First-principles data

Crystal, System, Method, Remark, Result
amorphous SiO2 with 4.1 OH per nm², "reaction O-H* + RuCpEt(CO)2 → O-RuEt(CO)2* + CpH (RuCpEt(CO)2 = dicarbonyl(cyclopentadienyl)(ethyl)ruthenium) at a full inhibitor layer of (dimethylamino)trimethylsilane (bound by SiMe3(NMe2) + H* → SiC3H9* + C2H7N; 2.8 per nm²), less one molecule per cell,, 1.45 nm² cell, gas at 10 Pa", transition-state theory on HSE06-D3(BJ)//r2SCAN+rVV10, not checked against measurements; one patch of a glass that a learned potential made; the slab has a lower form; with estimated vibrations, Arrhenius Ea of the reaction from the adsorbed state at 250 °C 1.85 eV; log10[k(250 °C)/s⁻¹] for the adsorbed precursor state reacting -5.2; common logarithm of the rate coefficient for the reverse process (per second) at 250 °C 8.9; Arrhenius activation energy for desorption of the gaseous product at 250 °C 0.87 eV; log10 of the first-order rate constant for desorption of the gaseous product in s⁻¹ at 250 °C 8.2; log10 of the reactive sticking probability at 250 °C -17.2
"OH/NH-covered β-Si3N4(0001), with 6.0 OH nm⁻² and 6.0 NH nm⁻²", "reaction O-H* + Hf(OtBu)4 → O-Hf(OtBu)3* + tBuOH (Hf(OtBu)4 = tetrakis(tert-butoxo)hafnium), lateral cell area 1.50 nm², under 10 Pa of gas", transition-state theory on r2SCAN+rVV10, this method missed its lab check on sticking probabilities; the slab has a lower form, Arrhenius Ea of the reaction from the adsorbed state at 250 °C 0.27 eV; log10(A / s⁻¹) for the reaction from the adsorbed state at 250 °C 10.7; log10[k(250 °C)/s⁻¹] for the adsorbed precursor state reacting 8.1; common logarithm of the rate coefficient for the reverse process (per second) at 250 °C 4.3; log10 of the reactive sticking probability at 250 °C -3.7